crystal, symmetry, system, theory, remark, result, expt.
Zn3Te2Se, Immm, -, r2SCAN+SOC, -, DOS within ~0.2 eV of E_F 0.333 states/eV per atom, -
KCaBr3, Cmcm, -, PBEsol, -, frequency of the lowest Γ-point optical mode (negative values denote imaginary frequencies) 38.39 1/cm, -
SrIr5, P6/mmm, -, BEEF-vdW, -, second-order elastic constant C33 401.0 GPa; second-order elastic constant C44 73.26 GPa; Poisson's ratio ν_H in the Hill approximation 0.327; v_L (polycrystal) 4.252 km/s; S-wave velocity of the polycrystalline material 2.155 km/s; Debye temperature from elastic constants 272.4 K, -
Al2PAs, P-4m2, -1.2% uniaxial strain along [001], HSE06, -, calculated band gap 1.9 eV, -
Bi1 Br6 Na2 Tl1, R3, -, r2SCAN+D4, -, direction-averaged optical dielectric constant 3.742; mean long-wavelength refractive index 1.935; Δn (n_e − n_o) 0.003, -
In2 N1 Zr6, Fm3̄m, -, PBEsol, -, DOS within ~0.2 eV of E_F 1.157 states/eV per atom; polycrystalline shear modulus in the Voigt-Reuss-Hill approximation 25.60 GPa; modulus of elasticity (Hill average) 71.80 GPa; second-order elastic constant C11 133.9 GPa; second-order elastic constant C12 117.0 GPa; second-order elastic constant C44 51.48 GPa, -
Ca4 Nb2 O9, P6₃/m, -, HSE06, -, calculated min. direct gap 5.739 eV, -
Ag2 Ge1 Hg1 Te4, I4̄, +1.5% (001) biaxial strain, PBEsol, without LO-TO splitting, highest-frequency Γ mode without LO–TO splitting 203 1/cm, -
F1 Hg1, I4/mmm, -, HSE06+D3, -, frequency of the lowest Γ-point optical mode (negative values denote imaginary frequencies) 36.33 1/cm, -
Ga4 Hf1 Sb4 Ta3, I4mm, -, PBEsol, -, DOS within ~0.4 eV of E_F 0.515 states/eV per atom, -
N1 Zn4, Pm3̄m, -, vdW-DF2, -, calculated band gap 0.0 eV, -
Au1 V1, P4/mmm, -, PBEsol, -, frequency of the lowest Γ-point optical mode (negative values denote imaginary frequencies) 160.2 1/cm, -
Fe1 Pd1, I4₁/amd, -, OFR2, -, mean atomic volume 13 Å3/atom, -
chalcopyrite CdSiP₂, -, +2% (100) biaxial strain, PBEsol, -, calculated band gap 1.4 eV, "unstrained CdSiP2 (chalcopyrite, I-42d): band gap 2.2 eV (0 K)"
B7NSb6, R3, -, TASK, -, calculated band gap 1.6 eV, -
Be1 Mg4 S1 Se4, R3m, -, PBEsol, -, mean atomic volume 23 Å3/atom, -
B1 Se1, R3̄m, -, PBEsol+D3, doubtful: the cell may not be fully relaxed, calculated band gap 1.5 eV, -
Ba1 O3 Ti1, R3̄, -, RPA@r2SCAN, -, enthalpy of formation -3.2 eV per atom, "Ba1 O3 Ti1 (P4mm): formation enthalpy -1659.8 kJ/mol, or -3.4405 eV/atom (298 K)"
Ge1 Mg4 S2 Se3, Cm, -, HISS, -, "directional harmonic mean hole mass ⟨1/m_h*⟩⁻¹ 0.183 m_e; highest zone-center phonon frequency of the computed cell 268.1 1/cm; E_mix (ref. Mg₄GeS₅ and Mg₄GeSe₅, both I4) 10.57 meV/atom", -
Ge1 Si1 Sn8, I4̄, -, HSE03, -, calculated band gap 0.0 eV, -
Cd1 Sm2 Y1, P4mm, -, PBEsol, -, DOS within ~0.2 eV of E_F 4.374 states/eV per atom; average Fermi velocity 0.652 10⁵ m/s; spin polarization near E_F 77.16 %; largest local magnetic moment (spin contribution) 6.144 Bohr magnetons, -
Cd2 Hg1 Se3, P3m1, -, LDA, -, mean atomic volume 27 Å3/atom, -
CaMg2S3, Immm, -, r2SCAN+D4, -, electron band mass 0.46 m_e, -
Al3 In4 P6 Sb1, Cm, -, PET-OMAD-S (machine-learned potential), without LO-TO splitting, highest-frequency Γ mode without LO–TO splitting 422 1/cm, -
Ba1 O6 S2, R3, cell parameters taken from CaS₂O₆, rVV10, -, calculated band gap 4.9 eV, -
Mo2 Ru1, P4/mmm, -, WC, -, calculated band gap 0.0 eV, -
Ag2GaBS4, I-4, -, PBEsol+D3, -, electron band mass 0.20 m_e, -
Co1 Ge1 Mn2, F4̄3m, -1% (001) biaxial strain, PBEsol, without LO-TO splitting, highest-frequency Γ mode without LO–TO splitting 274 1/cm, -
Ir1 K1 S2, R3m, -, PBEsol, without LO-TO splitting, highest-frequency Γ mode without LO–TO splitting 345 1/cm, -
Cd1 Mg2 S1 Te4 Zn2, Cm, -, HSE06, -, crystal density 4.633 g/cm3; mean nearest-neighbour (NN) spacing 2.588 Å; unit-cell edge length a 22.71 Å; lattice parameter b 4.388 Å; c 6.228 Å; β (conventional cell) 105.5 °, -
Ga3 I4 In1 Te4, P1, -, optB86b-vdW, doubtful: it includes the strain energy of another functional's geometry, "E_mix (ref. InTeI and GaTeI, both C2/m) 4.399 meV/atom", -
Ag1 Cu1 S4 Tl2, I4̄2m, -, r²SCAN, -, mean atomic volume 24 Å3/atom, -